DFT results

monoclinic HfO2 [P21/c], Y on Hf's site next to interstitial Cu, charge -1, spin 1/2, about C1 symmetry, nucleus: Y with 7 O at 2.17 to 2.33 Å, part of the defect, 3.39 Å from the atom with the most spin
functional: HSE06
remark: hardly checked against measurements for such a metal; this charge is never the stable one; the isotropic part lacks core polarization
⁸⁹Y Fermi contact coupling a_iso: -0.05 MHz
⁸⁹Y dipolar hyperfine coupling constant T (A∥ = A_iso + 2T): -0.06 MHz

HfSiO4 [I41/amd], Si on Hf's site next to Y on Hf's site, charge 0, spin 1/2, about Cs symmetry, nucleus: Y with 8 O at 2.20 to 2.50 Å, part of the defect, 2.5 Å from the atom with the most spin
functional: HSE06
remark: a lower, rearranged state exists; the isotropic part lacks core polarization
⁸⁹Y Fermi contact coupling a_iso: 2.81 MHz
⁸⁹Y dipolar hyperfine coupling constant T (A∥ = A_iso + 2T): -0.07 MHz

ordered Hf0.5Zr0.5O2 [Pc], complex formed by an Al substitutional on Hf and an Y substitutional on Zr, polar orthorhombic phase, Hf and Zr in alternate (001) planes, charge -1, spin 1/2, about C1 symmetry, nucleus: Y with 7 O at 2.13 to 2.45 Å, part of the defect, 2.45 Å from the atom with the most spin
functional: DD-PBE0 on HSE06 geometries
remark: this charge is never the stable one; the isotropic part lacks core polarization
⁸⁹Y Fermi contact coupling a_iso: 0.98 MHz
⁸⁹Y dipolar hyperfine coupling constant T (A∥ = A_iso + 2T): -0.50 MHz

hexagonal La2O3 [P-3m1], Y on La's site next to interstitial O, charge -1, spin 1/2, about Cs symmetry, nucleus: Y with 7 O at 2.17 to 3.03 Å, part of the defect, 2.17 Å from the atom with the most spin
functional: PBEsol on HSE06 geometries
remark: this charge is never the stable one; the isotropic part lacks core polarization
⁸⁹Y Fermi contact coupling a_iso: 1.34 MHz
⁸⁹Y dipolar hyperfine coupling constant T (A∥ = A_iso + 2T): -0.85 MHz

cubic Y2O3, Ni substitutional on Y, charge -2, spin 1/2, on the Y site with 6 O at a mean 2.28 Å, about C1 symmetry, nucleus: Y with 6 O at 2.21 to 2.35 Å, 3.21 Å from the atom with the most spin
functional: HSE06
remark: hardly checked against measurements for such a metal; the isotropic part lacks core polarization
⁸⁹Y Fermi contact coupling a_iso: 2.68 MHz
⁸⁹Y dipolar hyperfine coupling constant T (A∥ = A_iso + 2T): 0.33 MHz

monoclinic ZrO2 [P2_1/c], complex formed by a F substitutional on O and an Y substitutional on Zr, charge -1, spin 1/2, on the O site with 3 Zr at a mean 2.09 Å, about C1 symmetry, nucleus: Y with 6 O at 2.16 to 2.34 Å and 1 F at 2.24 Å, part of the defect, 4.24 Å from the atom with the most spin
functional: PBEsol on HSE06 geometries
remark: hardly checked against measurements for such a metal; the isotropic part lacks core polarization
⁸⁹Y Fermi contact coupling a_iso: 0.07 MHz
⁸⁹Y dipolar hyperfine coupling constant T (A∥ = A_iso + 2T): 0.03 MHz

cassiterite (SnO2), Y substitutional on Sn, charge +1, spin 1, about C2v symmetry, nucleus: Y with 6 O at 2.12 to 2.40 Å, part of the defect, 2.4 Å from the atom with the most spin
functional: HSE06
remark: the isotropic part lacks core polarization
⁸⁹Y Fermi contact coupling a_iso: 4.38 MHz
⁸⁹Y dipolar hyperfine coupling constant T (A∥ = A_iso + 2T): -0.02 MHz